{"formula": "BiGa₂CrO₆", "sg": "C2/c", "xc": "r2SCAN + spin-orbit coupling", "orbital moments (spins along [−0.03 0 1], Cr) [μB]": -0.034}
{"formula": "NiIr2InB", "sg": "P4/mmm", "case": "193Ir Mössbauer spectrum", "xc": "DFT (r2SCAN)", "quadrupole splitting (Ir) [mm/s]": -3.18, "field gradient Vzz (Ir) [×10²¹ V/m²]": -20.4, "field gradient's asymmetry (Ir)": 0.26}
{"formula": "MgZrAu", "sg": "P6₃/mmc", "xc": "DFT (r2SCAN)", "field gradient Vzz (Zr) [×10²¹ V/m²]": 0.21}
{"formula": "SrBiS2F", "sg": "P4/nmm", "case": "Cl on S's site, site 2c at 0.25 0.25 0.81, in the growth that favours it most", "xc": "r2SCAN+rVV10 with HSE06 band edges", "remark": "further charges may be stable; By its imaginary polar vibration the perfect crystal would distort at 0 K, and these numbers are for the undistorted form", "formation energy with Fermi level in mid gap [eV]": -0.33}
{"formula": "ordered Hg₀.₄Cd₀.₄Zn₀.₂Se", "sg": "I-4m2", "xc": "r2SCAN+rVV10", "field gradient Vzz (Hg) [×10²¹ V/m²]": -4.22, "field gradient's asymmetry (Hg)": 0.02, "quadrupole coupling size (Hg) [MHz]": 39.5, "highest NQR line (Hg) [MHz]": 19.7}
{"formula": "monoclinic ZrO₂", "sg": "P2₁/c", "case": "Nb-for-Zr substitution (Nb_Zr)", "xc": "r2SCAN with HSE06 band edges", "transition level above valence band (+1/0) [eV]": 3.92, "transition level below conduction band (+1/0) [eV]": 1.28, "transition level below conduction band (0/-1) [eV]": 0.80}
{"formula": "Hf5BN4", "sg": "I4/m", "xc": "DFT (r2SCAN)", "lowest plasmon [eV]": 19.10}
{"formula": "BiB₂O₄F", "sg": "P3₂", "case": "S-for-F substitution (S_F), defect formation energy minimized over growth conditions", "xc": "r2SCAN with HSE06 band edges", "formation energy with Fermi level at valence band top (charge +2) [eV]": -0.58}